Simulation summary

crystal & space group & case & theory & remark & result \\
\hline
MnRb3H5 & I4/mcm, No. 140 & V_H (q = 0) center (1-fold site), 36-atom supercell & HLE17 & not the ground state; doubtful: the run may have ended in a false, metastable or unconverged electronic or spin state & cell spin magnetic moment 9 μB; highest spin moment of any atom 4.577 μB \\
NiSO4 & Cmcm, No. 63 & S_i (q = 0) center, 48-atom supercell & DFT (PBEsol) & not the ground state & cell spin magnetic moment 16 μB; highest spin moment of any atom 1.616 μB \\
Ga2SeS & - & Se_Ga (q = 0) center (next to 1 Ga, 1 S and 2 Se) in a sheet, 32-atom supercell & DFT (r2SCAN) & - & cell spin magnetic moment 1 μB; highest spin moment of any atom 0.386 μB \\
AuSr8P5 & I-4, No. 82 & Se_P center (site 2 of 2), substituted fraction x = 1/10 & r²SCAN+D4 & - & cell spin magnetic moment 1 μB; highest spin moment of any atom 0.127 μB \\
W2STe3 & P-3m1, No. 164 & Nb_W center (next to 6 Te), 8.33% Nb-doped & r²SCAN+rVV10 & doubtful: the moment doesn't fit the electron count, so bands are partly filled on this k-mesh & cell spin magnetic moment 0.587 μB; highest spin moment of any atom 0.117 μB \\
AgKCl3 & C2/c, No. 15 & V_Ag (q = 0) center, 30-atom supercell & DFT (r2SCAN) & doubtful & cell spin magnetic moment 1 μB; highest spin moment of any atom 0.163 μB \\
SnHgAg2S2Se2 & Fmm2, No. 42 & As_S center, 25% As-doped & BEEF-vdW & doubtful & cell spin magnetic moment 0.000 μB; highest spin moment of any atom 0.000 μB \\
SnHgCs2Te4 & I-42m, No. 121 & Au_Hg center, substituted fraction x = 1/4 & DFT (r2SCAN) & - & cell spin magnetic moment 1 μB; highest spin moment of any atom 0.174 μB \\
AlCu4Ca2Ge3 & C222, No. 21 & Mn_Cu center (site 3 of 3), substituted fraction x = 1/12 & DFT (PBEsol) & doubtful & cell spin magnetic moment 2.794 μB \\
MgZn7O8 & C2 & neutral Zn vacancy (site 1 of 4), 32-atom cell & EV93 & doubtful: the moment doesn't fit the electron count, so bands are partly filled on this k-mesh & cell spin magnetic moment 1.819 μB; highest spin moment of any atom 0.256 μB \\
MgCaP2Se6 & - & Mg_P (q = 0) center in a sheet, 30-atom supercell & DFT (LDA) & doubtful: the moment doesn't fit the electron count, so bands are partly filled on this k-mesh & cell spin magnetic moment 1.499 μB; highest spin moment of any atom 0.121 μB \\
Al2FeLiO6 & C2/m, No. 12 & Mn_Fe center, substituted fraction x = 1/5 & r²SCAN+rVV10 & not the ground state & cell spin magnetic moment 14 μB; highest spin moment of any atom 2.562 μB \\